Calculated properties

Crystal & Case & Theory & Remark & Forward barrier [eV] & Reverse barrier [eV] & Reaction energy (final less initial state) [eV] \\
\hline
N vacancy near the pseudomorphic Al$_{0.25}$Ga$_{0.75}$N/GaN(0001) interface & 0.9 Å into the GaN from interface 2, the N face, (000-1), of GaN against Al0.25Ga0.75N, total charge +1, reaction: the N vacancy + H2 → 2 H on its cations & HISS & one path at one site in one model; the H2 is bound to the site; not checked against measurements & 0.20 & 2.08 & -1.88 \\